First-principles data

4H-SiC (P63mc), Ge on Si's site next to O on C's site, 4H polytype, charge +1, spin 1/2, on the hexagonal site of C and the quasi-cubic site of Si, about Cs symmetry, nucleus: Si with 4 C at 1.87 to 1.89 Å, 2.96 Å from the atom with the most spin, mean of 2 alike by PBEsol on HSE06 geometries => ∫(ρ↑ − ρ↓) dV over the atom's Voronoi cell 0.025 electrons
HfO2 (Pca21), In dopant on a Hf site, charge -2, spin 1/2, about C1 symmetry, nucleus: Hf with 7 O at 2.03 to 2.29 Å, 3.67 Å from the atom with the most spin by DD-PBE0 on HSE06 geometries (remark: this charge is never the stable one; the electron may be partly the host's own) => ∫(ρ↑ − ρ↓) dV over the atom's Voronoi cell 0.014 electrons